Task: estimate the DFT (r2SCAN) result for a (110) slab of CaCuBi in F4̄3m, #216 (d_slab = 4.7 Å).
Answer: ionization energy 2.94 eV

Q: What does r2SCAN+D3(BJ) give for a neutral Se vacancy (next to 1 Sn, 1 Ti and 1 Zr) in ZrTi2SnSe8 in C2/m (36-atom cell)?
A: The density of states within about 0.4 eV of the Fermi level is 0.159 states/eV per atom.

Task: estimate the hybrid DFT (HSE06) result for a (101̄0) slab of C14 TiZn₂ (d_slab = 13.0 Å) (remark: doubtful).
Answer: work function 4.08 eV

Q: What does hybrid DFT (HSE06) give for PoGa2Se4 in I4/m?
A: The calculated smallest direct gap is 2.613 eV and the hole mass (harmonic mean over directions) is 0.799 m_e.

Q: What does r2SCAN+rVV10 give for a neutral Na-on-Hf antisite (site 2 of 2) in NaBiHf2O6 in R3 (40-atom cell)?
A: The calculated widest gap near the Fermi level is 2.532 eV and the calculated gap between filled and empty levels is 0.487 eV.

Q: What does DFT (r2SCAN) give for ordered La₄SbSe₂.₇₅S₀.₂₅ in Fmm2, #42?
A: The density of states within about 0.4 eV of the Fermi level is 0.568 states/eV per atom.

Q: What does hybrid DFT (HSE06) give for a (112̄0) slab of PtNi₂Cu₃ in P3m1, #156 (d_slab = 7.8 Å)?
A: The calculated band gap is 0.00 eV.

Task: estimate the r2SCAN+rVV10 result for MnCo₅Ga₄ in P4/mmm, #123 (remark: doubtful).
Answer: net moment 0.48 μB/atom

Task: estimate the DFT-PBEsol result for Hf substituting for Au in B11 TiAu in P4/nmm (1 in 16).
Answer: density of states within about 0.4 eV of the Fermi level 0.729 states/eV per atom

Q: What does DFT (r2SCAN) give for Zn on the Bi site in kusachiite (bismuth cuprate) (1 out of 8) (remark: not the ground state)?
A: The lattice constant a is 8.387 Å, the lattice constant c is 5.825 Å, the mean distance from the doped site to its 4 nearest neighbours is 2.024 Å and the change in volume per atom is -3.025 %.

Task: estimate the hybrid DFT (HSE06) result for Te on the Ta site in orthorhombic lanthanum orthotantalate (25% Te substitution).
Answer: calculated widest gap near the Fermi level 2.017 eV, calculated gap between filled and empty levels 1.093 eV, net spin moment of the cell 1 μB and largest spin moment on one atom 0.181 μB

Task: estimate the DFT (r2SCAN) result for a neutral Mn-site vacancy (4-fold site) in cubic quadruple perovskite LaMn₇O₁₂ (40-atom supercell).
Answer: density of states within about 0.4 eV of the Fermi level 0.173 states/eV per atom, spin polarisation near the Fermi level 99.99 %, net spin moment of the cell 49 μB and largest spin moment on one atom 3.632 μB

Q: What does AM05 give for Zn on the Cd site (next to 3 S and 3 Se) in PbCd₄S₃Se₂ in C2/m, #12 (1 out of 12)?
A: The calculated widest gap near the Fermi level is 0.457 eV and the calculated gap between filled and empty levels is 0.457 eV.

Q: What does SevenNet-l3i5 (machine-learned potential) give for a neutral In-on-Ti antisite (site 2 of 3) in Ti5AuIn4 in P4/mmm (40-atom cell, from the pure elements)?
A: The defect formation energy is 0.81 eV.

As measured, undoped LuVO4 (I41/amd) has a band gap of 3.8 eV (single crystal).
Q: What does r2SCAN+D3(BJ)-ATM give for Nb on the Lu site in zircon-type lutetium vanadate in I4₁/amd, #141 (1 out of 6)?
A: The calculated widest gap near the Fermi level is 3.017 eV and the calculated gap between filled and empty levels is 0.127 eV.

Task: estimate the r2SCAN+D3(BJ)+SOC result for a (001) slab of Mg₅YAg₆ in P2/m, #10 (d_slab = 21.3 Å).
Answer: density of states within about 0.2 eV of the Fermi level 0.360 states/eV per atom

Task: estimate the DFT (r2SCAN) result for Cl on the O site (6-fold site) in Sr₆NbO₈ in I4/mmm, #139 (1 out of 16).
Answer: substitution energy 4.47 eV

Task: estimate the r2SCAN+D3(BJ)-ATM result for P on the O site (site 1 of 7) in Y₃TaO₇ in P1̄, #2 (1 out of 28) (remark: doubtful).
Answer: calculated widest gap near the Fermi level 1.634 eV

Q: What does r2SCAN+rVV10 give for substitutional Ir in hcp nickel in P6₃/mmc, #194 (1 out of 36)?
A: The density of states within about 0.4 eV of the Fermi level is 1.379 states/eV per atom, the spin polarisation near the Fermi level is -76.67 % and the largest spin moment on one atom is 0.805 μB.

Q: What does DFT (r2SCAN) give for Ti₃Co₄Ag in C2/m, #12?
A: The volume is 12.8 Å³/atom.

Task: estimate the BEEF-vdW result for LaW₈C₉ in R3m, #160 (near pair) (remark: doubtful: it includes the strain energy of another functional's geometry).
Answer: interaction energy of the pair (negative for attraction) -3.159 eV

Task: estimate the DFT-PBEsol result for V₂AgS₄ in Imm2, #44.
Answer: density of states within about 0.4 eV of the Fermi level 0.589 states/eV per atom

Q: What does LDA (VWN) give for WAlGe in I4mm?
A: The density of states within about 0.4 eV of the Fermi level is 0.470 states/eV per atom.

Q: What does PBEsol+DMFT give for Ge on the Co site in L12 TiCo₃ in Pm3̄m, #221 (1 out of 24)?
A: The largest lasting moment of a d shell in the paramagnet is 0.380 μB and the largest instantaneous moment of a d shell is 1.615 μB.

Q: What does hybrid DFT (HSE06) give for a (101̄0) slab of Sr₂CdO₃ in P3̄m1, #164 (d_slab = 15.4 Å) (remark: doubtful: the cells may differ in a second way, such as a distortion that only some of them made, so their differences needn't come from the stated change)?
A: The calculated band gap is 2.51 eV.

Task: estimate the r2SCAN+D3(BJ) result for an ultrathin sheet of LaH₂Cl in R3̄m, #166 (1 monolayer).
Answer: ionization energy 6.47 eV

Task: estimate the EAM (force field) result for Fe3Co in P4/nmm.
Answer: volume 11.5 Å³/atom

Q: What does hybrid DFT (HSE06) give for Ga on the Pb site in FrPbF₃ in R3c, #161 (1 out of 6)?
A: The calculated widest gap near the Fermi level is 2.742 eV, the calculated gap between filled and empty levels is 0.976 eV, the net spin moment of the cell is 1 μB and the largest spin moment on one atom is 0.464 μB.

Q: What does MS-PBEl give for a (010) slab of HfPdSb in Pnma, #62 (d_slab = 10.9 Å)?
A: The density of states within about 0.2 eV of the Fermi level is 0.550 states/eV per atom.

Task: estimate the DFT-PBEsol result for a neutral Na-site vacancy in Na₂PdH₄ in I4/mmm, #139 (28-atom supercell).
Answer: net spin moment of the cell 1 μB and largest spin moment on one atom 0.089 μB

Q: What does DFT (LDA) give for neutral antisite P on the Mn sublattice in BaMnRhP₂ in I4̄m2, #119 (25-atom supercell)?
A: The density of states within about 0.4 eV of the Fermi level is 0.583 states/eV per atom.

Task: estimate the DFT (r2SCAN) result for a neutral Si interstitial in MgRuSi4 in Fmmm (24-atom cell).
Answer: largest shift of a host atom 1.882 Å